Computed values

GGA-PBEsol predicts that orthorhombic Ga₅N₂P₂As (space group Imm2) has a cell volume per atom of 16.5 Å3/atom.